Simulation summary

With BEEF-vdW, we obtain for trigonal RaCd2P2 (11-20) [P-3m1] (4.4 Å thin film) (remark: doubtful: it includes the strain energy of another functional's geometry) a surface energy of 0.55 J/m².
With r2SCAN meta-GGA, we obtain for tetragonal Th2NSbO (100) [I-4m2] (8.0 Å thin film) (remark: doubtful: it includes the strain energy of another functional's geometry) a surface energy of 1.45 J/m².